DFT results

crystal  space group  system  method  remark  result
van der Waals stack of two oppositely oriented HfS₂ monolayers in the AbC AcB arrangement  -  at -2% biaxial strain, sites lettered from the bottom, anions in capitals  rev-vdW-DF2 with spin-orbit coupling  not checked against measurements  valence band maximum relative to the vacuum above (at Γ) -6.206 eV; share of the valence band maximum on layer 1 from the bottom 80 %; share of the valence band maximum on layer 2 from the bottom 20 %; conduction band minimum relative to the vacuum above (at M) -5.440 eV; share of the conduction band minimum on layer 1 from the bottom 2 %; share of the conduction band minimum on layer 2 from the bottom 98 %
otherwise H-covered Si(001)-2×1, with its top layer of Ge  -  band of the twist of BH2 bonded to two Ge (mixed with the wag of H bonded to B and Ge; one mode per cell) at the reacting site after the step B2H6(g) → BH3* + BH3(g) (at the two atoms of one dimer (bare Ge and bare Ge)), 2.4 nm² cell  rev-vdW-DF2  the product may have lower forms  harmonic wavenumber 924 cm-1
Cu adatom on a freestanding 2H-MoS₂ monolayer  -  -  HSE06  such sites, shapes and spins missed their lab check  net spin moment (charge +1) 0.0 μB; distance from the Cu atom to its nearest neighbour, S (charge +1) 2.26 Å; height of the Cu atom above the sheet's outer atomic plane (charge +1) 1.26 Å; Bader charge of the Cu atom (charge +1) 0.60 e; net spin moment (charge 0) 1 μB; distance from the Cu atom to its nearest neighbour, S (charge 0) 2.27 Å
amorphous SiO2 with 4.1 OH per nm²  -  etch step (*O)3Si(OH) + SF4(g) → (*O)3SiF + SF3(OH)(g) (SF4 replacing OH), at a site where one Si atom starts bonded to O at 1.59, O at 1.61, O at 1.64, O at 1.65 Å, 1.45 nm² cell  transition-state theory on r2SCAN+rVV10  this method missed its lab check on barriers; one patch of a glass that a learned potential made; one site of one small amorphous model; the surface is metastable, as it has a lower form  log10 of the rate of crossing the barrier in s⁻¹ (from the gas at 1 Torr, per free site, 25 °C) -10.0; log10 of the rate of crossing the barrier in s⁻¹ (from the gas at 1 Torr, per free site, 250 °C) -5.4; log10 of the rate of crossing the barrier in s⁻¹ (from the gas at 1 Torr, per free site, 600 °C) -2.8; log10 of the rate constant of crossing the barrier in s⁻¹ (from the adsorbed state, 25 °C) -7.0; log10 of the rate constant of crossing the barrier in s⁻¹ (from the adsorbed state, 250 °C) 1.2; log10 of the rate constant of crossing the barrier in s⁻¹ (from the adsorbed state, 600 °C) 5.5
two H sitting in one O vacancy of amorphous Ga-Zn oxide having Ga:Zn = 5:1  -  mean over sites  r²SCAN  a learned potential made the glass; not checked against measurements  reaction energy per H of filling the vacancy from H2 gas (negative if favourable) (charge 0 when empty and 0 when filled, Fermi level at the conduction band minimum) 0.19 eV; reaction energy per H of filling the vacancy from H2 gas (negative if favourable) (charge +2 when empty and 0 when filled, Fermi level at the conduction band minimum) -0.15 eV
gaseous Si(OH)(OMe)3  -  name: hydroxytrimethoxysilane  ωB97X-D3(BJ)  -  Hirshfeld charge on the Si atom 0.55 e; Hirshfeld charge on the hydroxo ligand -0.14 e; Hirshfeld charge on each methoxo ligand -0.14 e
the aqueous cleavage of the Si-O bond of Si(CH3)3-OSiH3 (a cluster model of a low-k organosilicate) by NH2O⁻  -  3 further explicit waters, etchant at 1 mol/L, associative path  PBE0-D3(BJ)/SMD//B3LYP-D4  this method missed its lab check; the change with temperature is unreliable  log10 of the Eyring rate per bond in s⁻¹ (80 °C, 1 mol/L of etchant) 1.7
wurtzite GaN with Er on 33.3% of the cation sites  -  stress-free, one quasi-random Ga32Er16N48 cell, single domain  LDA  not checked against measurements  elastic constant C11 248 GPa; elastic constant C12 135 GPa; elastic constant C13 124 GPa; elastic constant C33 220 GPa; elastic constant C44 64 GPa
Mo(110), with half a layer of O in threefold hollows (2×1)  -  C atom (bonded to 3 H and C; 3.8 Å above the adsorbate-free surface's top heavy atom) of intact adsorbed acetylacetone (enol), coverage 0.89 per nm²  r2SCAN on r2SCAN+rVV10 geometries  at best metastable, as a reacted form is lower; the hole is probably overscreened in this small cell  Bader charge of C (with the core hole, counting its charge) -1.11 e; adsorbate's gain of Bader electrons with the core hole (which overstates the charge transfer) 0.72
bond scission in Mo(NH)I₃* to give MoI₃* and NH* on a β-Mo₂N(001) slab terminated by Mo and N atoms  -  -  harmonic transition-state theory on optB88-vdW//rev-vdW-DF2  the same calculation in rev-vdW-DF2 missed its lab check on barriers; only an estimate, as no saddle converged  log10 of the backward rate constant in s⁻¹ (300 °C, per site at unit coverages) 7.6
InGaZnO₄  P2/m  lithium replacing zinc, Ga and Zn ordered in rows, charge 0, spin 1/2, about C1 symmetry, nucleus: Zn with 4 O at 1.97 to 2.03 Å, 2.03 Å from the atom with the most spin  r2SCAN on HSE06 geometries  the isotropic part lacks core polarization  isotropic ⁶⁷Zn hyperfine coupling a -15.0 MHz; axial ⁶⁷Zn hyperfine coupling b (A∥ = a + 2b) -1.29 MHz
clean Rh(111) surface  -  C atom (bonded to O and 2 C, and to Rh of the surface; C-O 1.40 Å, C-C 1.44 to 1.51 Å, C-surface Rh 2.08 Å) of intact adsorbed hexafluoroacetylacetone (enol), coverage 1.01 per nm²  RPBE ΔSCF on r2SCAN+rVV10 geometries  not checked against measurements  core-level C 1s binding-energy shift (relative to C bonded to O and 2 C in gaseous Hhfac, 1.31, 1.36 and 1.52 Å from its heavy neighbours, after adding the adsorbate-free surface's work function) -3.13 eV
N adsorbed on the clean m-HfO₂(1̄11) surface  -  coverage 0.76 per nm²  r2SCAN+rVV10  a bond of the surface opens  deformation energy of the surface 3.60 eV; interaction energy of the deformed adsorbate and surface -5.56 eV; nonlocal dispersion term of the adsorption energy -0.09 eV; zero-point energy change on adsorption 0.11 eV; highest harmonic wavenumber of the adsorbate 1310 cm-1
CH₃CCH/Ru(0001)  -  -  detailed balance with unit sticking on optB88-vdW//rev-vdW-DF2  the same calculation in rev-vdW-DF2 missed its lab check on binding energies  log10 of the desorption rate constant in s⁻¹ (200 °C) -13.5; log10 of the desorption rate constant in s⁻¹ (300 °C) -8.2; log10 of the desorption rate constant in s⁻¹ (400 °C) -4.5
SiH₂F₂/W(110)  -  -  detailed balance with unit sticking on optB88-vdW//rev-vdW-DF2  the same calculation in rev-vdW-DF2 missed its lab check on binding energies  log10 of the desorption rate constant in s⁻¹ (200 °C) -5.6; log10 of the desorption rate constant in s⁻¹ (300 °C) -1.8; log10 of the desorption rate constant in s⁻¹ (400 °C) 0.9
SiC(CH₃)(NCH₃)₂_ads → Me-amd_ads + Si_ads on the (111) face of Ir  -  Me-amd: N,N'-dimethylacetamidinate  optB88-vdW//rev-vdW-DF2  not checked against measurements  reaction energy (each species adsorbed separately) -2.82 eV
clean Cu(111) surface  -  surface Cu atom (bonded to 9 Cu, and to Br of the adsorbate; level with the adsorbate-free surface's top heavy atom; one of 5 alike) beside reacted SiBr4 (split into Br3Si (on Cu) and Br (on Cu)), coverage 1.14 per nm²  r2SCAN+rVV10  other products may be lower  shortest bond length Cu-Cu 2.49 Å; longest bond length Cu-Cu 2.58 Å; bond length Cu-Br (to the adsorbate) 2.52 Å
oxygen atom at a regular site near the amorphous SiO₂/amorphous InGaZnO₄ interface  -  2.2 Å into the amorphous InGaZnO4 from interface 2, total charge +1, reaction: O-H → H on another O, sought towards the channel's middle  HSE06  one path at one site in one model; not checked against measurements  forward barrier 0.69 eV
Al-terminated γ-TiAl(110) bearing an Al(CH₃) adlayer  -  1.37 nm² cell  rev-vdW-DF2  -  work function (8.8 per nm²) 4.57 eV; work function (9.5 per nm²) 4.39 eV
amorphous-phase Ga₂O₃  -  Ga atom (neighbours O at 1.87, 1.88 and 1.90 Å; nearest metal Ga at 2.99 Å; 1.87 Å from the defect) with the most spin in its sphere at an O vacancy (charge +1; the missing O was bonded to 3 Ga; nearest metals Ga at 1.9 Å, Ga at 2.2 Å, Ga at 2.3 Å, Ga at 3.3 Å and Ga at 3.4 Å)  r²SCAN  a learned potential made the glass; this form is never the stable one in HSE06  net s spin on the atom (in its PAW sphere) 0.159 electrons; net p spin on the atom (in its PAW sphere) 0.125 electrons; net d spin on the atom (in its PAW sphere) 0.005 electrons
reaction Pd(CO)₃(g) → Pd(CO)₂(g) + CO(g)  -  -  ωB97M-V//ωB97X-D3(BJ)  not checked against measurements  bond dissociation energy at 0 K 0.64 eV
the gas-phase dissociative ionization e⁻ + SnMe2Br → SnMe2 + Br⁺ + 2 e⁻  -  -  PBE0-D3(BJ)//ωB97X-D3(BJ)  not checked against measurements  thermochemical threshold energy at 0 K 14.31 eV
Co(CH2CHCH)(CO)3 adsorbed on Co/Si-terminated CoSi(100) precovered with 3.8 CO per nm²  -  1.56 nm² cell  rev-vdW-DF2  -  net Bader charge on the adsorbate -0.70 e; work function change on adsorption -0.01 eV; highest harmonic wavenumber of the adsorbate 3143 cm-1
β-Si3N4(0001) with 6.0 NH2 and 6.0 NH per nm², then modified (added HCl: 0.7 per nm²)  -  recoil ejection of Cl from the surface, kick along the outward normal to the Cl atom, which has no covalent bonds to the surface and is outermost, 1.50 nm² cell at 0 K  r²SCAN  not checked against measurements; it's an ion on the surface but leaves neutral, so this includes moving an electron  frozen-atom removal energy (to take neutral Cl far away with every atom frozen) 5.46 eV